{"formula": "Tl3Pu", "sg": "Pm-3m", "case": "+1.5% biaxial strain in the (111) plane", "xc": "TM", "density of states N(E) averaged over approximately E_F ± 0.4 eV [states/eV per atom]": 1.822, "highest spin moment of any atom [μB]": 5.506}
{"formula": "GaCd2CuS4", "sg": "I-42m", "xc": "PBEsol", "average volume per atom [Å³/atom]": 21}
{"formula": "MgCs2IBr3", "sg": "Immm", "case": "at 1.5 GPa", "xc": "PBEsol", "absorption edge at α = 10 μm⁻¹ [eV]": 4.902, "optical reflectivity at a wavelength of 589 nm [%]": 10.89, "refractive index at a wavelength of 589 nm": 1.985, "imaginary part of the refractive index at 589 nm": 0.000, "refractive index at a wavelength of 193 nm": 2.462, "imaginary part of the refractive index at 193 nm": 0.973}
{"formula": "CdZnNi2Mg4Ba2", "sg": "P4mm", "case": "on the lattice of Ba2Mg4Au2ZnCd", "xc": "AM05", "calculated band-gap energy [eV]": 0.0}
{"formula": "SrPtH4", "sg": "Immm", "case": "+3.38% shear strain between [001] and [100]", "xc": "HISS", "electron effective mass [mₑ]": 0.30}
{"formula": "C4H8N10O8", "sg": "P-1", "case": "+1.6% biaxial strain in the (010) plane, other dimensions held", "xc": "HSE06+D3(BJ)", "remark": "doubtful", "directional harmonic mean hole mass ⟨1/m_h*⟩⁻¹ [mₑ]": 8.065}
{"formula": "Ga2Te2ClBr", "sg": "P-1", "case": "P-1 order with 100% unlike pairs", "xc": "r2SCAN+D3(BJ)", "average volume per atom [Å³/atom]": 32}
{"formula": "Zr4TiN5", "sg": "R-3m", "xc": "WC", "density of states N(E) averaged over approximately E_F ± 0.2 eV [states/eV per atom]": 0.366}
{"formula": "Al5N3Sb2", "sg": "I4/mmm", "xc": "r2SCAN+D4", "remark": "doubtful", "density of states N(E) averaged over approximately E_F ± 0.2 eV [states/eV per atom]": 0.332}
{"formula": "Co6N", "sg": "P-31m", "case": "spins alternating (0001) planes", "xc": "MGGAC", "total magnetic moment per atom [μ_B/atom]": 0.0}
{"formula": "MoZr2C2", "sg": "P4/mbm", "xc": "PET-OMAD-S (machine-learned potential)", "E_form [eV per atom]": -0.5}
{"formula": "ordered ReSe0.75Te1.25", "sg": "Cm", "xc": "rev-vdW-DF2", "E_form [eV per atom]": 0.0}
{"formula": "Cs2SnF6 (cesium hexafluorostannate)", "sg": "Fm-3m", "xc": "PBEsol", "average volume per atom [Å³/atom]": 21}
{"formula": "Au2B2S2TeSe", "sg": "C2", "xc": "MACE-MPA-0 (machine-learned potential)", "E_form [eV per atom]": 0.0}
{"formula": "In3AlRh2Cu2Fe4Hf4", "sg": "Fmm2", "case": "-0.5% biaxial strain in the (001) plane", "xc": "PBEsol", "density of states N(E) averaged over approximately E_F ± 0.4 eV [states/eV per atom]": 0.631, "highest spin moment of any atom [μB]": 1.109, "strain energy [meV atom⁻¹]": 0.539, "avg. in-plane stress (+ = tension) [GPa]": -1.042}
{"formula": "Ni2Pt4PdMnFe4", "sg": "P4mm", "xc": "PBEsol", "crystal density [g/cm3]": 13.67, "⟨d_NN⟩ [Å]": 2.572, "unit cell dimension a [Å]": 2.677, "cell parameter along the c axis [Å]": 21.73, "average distance from the Pd site to its 12 nearest neighbors [Å]": 2.701}
{"formula": "Ga2Al3P5", "sg": "Cm", "case": "+1.5% uniaxial strain along [100]", "xc": "rSCAN", "average volume per atom [Å³/atom]": 21}
{"formula": "LaMg2SbO6", "sg": "R3", "xc": "PBEsol", "elastic stiffness coefficient c13 [GPa]": 66.00, "elastic stiffness coefficient c33 [GPa]": 180.7, "elastic stiffness coefficient c44 [GPa]": 59.24, "ν (Hill average)": 0.280, "aggregate compressional wave velocity V_P [km s⁻¹]": 6.075, "S-wave velocity of the polycrystalline material [km s⁻¹]": 3.356}
{"formula": "HfCo2NiO6", "sg": "R3", "xc": "PBEsol", "unit cell dimension a [Å]": 4.978, "cell parameter along the c axis [Å]": 13.30, "crystal density [g/cm3]": 7.873, "⟨d_NN⟩ [Å]": 1.923, "shortest Co–neighbor distance in the first coordination shell [Å]": 1.899, "first-shell Co bond distance (max.) [Å]": 1.984}
{"formula": "Rb2SiF6", "sg": "Fm-3m", "case": "on the lattice of Cs2SiF6", "xc": "PBE0@PBE", "calculated lowest direct band-gap energy E_dir [eV]": 9.623}
{"formula": "C6H10Cl4N4Pd", "sg": "P-1", "case": "at 1.5 GPa", "xc": "HSE06+D3", "calculated lowest direct band-gap energy E_dir [eV]": 3.614}
{"formula": "Pb3SnSeTe2S", "sg": "C2", "xc": "PBEsol", "remark": "doubtful: the cells may differ in a second way, such as a distortion that only some of them made, so their differences needn't come from the stated change", "configurational energy relative to the ordered Pmm2 structure containing 46% unlike pairs [meV atom⁻¹]": -0.346}
{"formula": "ScGe3O6H3", "sg": "R3m", "xc": "PBEsol", "average volume per atom [Å³/atom]": 13}
{"formula": "ZrPt3TeSe7", "sg": "P3m1", "xc": "r2SCAN+D3(BJ)", "unit cell dimension a [Å]": 3.775, "cell parameter along the c axis [Å]": 22.15, "crystal density [g/cm3]": 8.242, "⟨d_NN⟩ [Å]": 2.577, "shortest Se–neighbor distance in the first coordination shell [Å]": 2.519, "first-shell Se bond distance (max.) [Å]": 2.693}
{"formula": "TaZrHfO6", "sg": "I4mm", "xc": "MACE-MPA-0 (machine-learned potential)", "incompressibility [GPa]": 265}
{"formula": "NbAs2", "sg": "C2/m", "case": "started as C2", "xc": "PET-OMat-S (machine-learned potential)", "G_Hill [GPa]": 69.95, "VRH Young's modulus [GPa]": 173.2, "relative energy vs. the C2/m polymorph [meV atom⁻¹]": 0.00, "ν (Hill average)": 0.238, "aggregate compressional wave velocity V_P [km s⁻¹]": 5.303, "S-wave velocity of the polycrystalline material [km s⁻¹]": 3.111}
{"formula": "Rh2Cr", "sg": "I4/mmm", "xc": "PBEsol", "elastic stiffness coefficient c13 [GPa]": 199.9, "elastic stiffness coefficient c33 [GPa]": 452.5, "elastic stiffness coefficient c44 [GPa]": 179.0, "ν (Hill average)": 0.274, "aggregate compressional wave velocity V_P [km s⁻¹]": 6.615, "S-wave velocity of the polycrystalline material [km s⁻¹]": 3.692}
{"formula": "ScTi2FeO6", "sg": "R3", "xc": "r2SCAN", "average volume per atom [Å³/atom]": 11}
{"formula": "YAlCo", "sg": "Pnma", "xc": "PET-OMat-S (machine-learned potential)", "min. optical phonon freq. at Γ (imag. as negative) [cm⁻¹]": 104.7}
{"formula": "BiCrO3", "sg": "Pm-3m", "xc": "PBEsol", "remark": "not the ground state", "density of states N(E) averaged over approximately E_F ± 0.2 eV [states/eV per atom]": 0.202, "spin polarisation in the vicinity of the Fermi level [%]": 63.79, "G_Hill [GPa]": 86.11, "VRH Young's modulus [GPa]": 226.5, "elastic stiffness coefficient c11 [GPa]": 371.3, "elastic stiffness coefficient c12 [GPa]": 120.5}
{"formula": "Al2GaPAs2", "sg": "Imm2", "case": "+4.5% shear strain between [100] and [001]", "xc": "PBEsol", "remark": "without LO-TO splitting", "maximum zone-center phonon frequency (no LO-TO splitting) [cm⁻¹]": 424}
{"formula": "Heusler AlNi2Cr", "xc": "PET-OMat-S (machine-learned potential)", "E_form [eV per atom]": -0.3}